| formula | symmetry | theory | result |
|---|---|---|---|
| In$_{7}$Ga$_{2}$ | P$\bar{3}$1m | r²SCAN | Ga-site V$_{zz}$ 7.35 ×10²¹ V/m²; electric field gradient asymmetry η at the gallium nucleus 0.00; abs(C$_{Q}$) for Ga 30.4 MHz; highest-frequency Ga NQR line 15.2 MHz |
| La$_{2}$MgCoAl | P4/mmm | r²SCAN | shortest Co–Al distance 2.36 Å; shortest La–Co distance 2.65 Å; shortest La–Mg distance 3.55 Å |
| Pd$_{3}$Al$_{2}$ | I4/mmm | r²SCAN | G-modulus 53.8 GPa; E-modulus 146 GPa; Poisson's ratio (μ) 0.36; volumetric mass density 8.67 g/cm3; bulk modulus of elasticity 169 GPa; universal elastic anisotropy index 2.6 |
| MnSO$_{3}$ | P2$_{1}$/c | r2SCAN+U | formation energy per atom -1.68 eV/atom |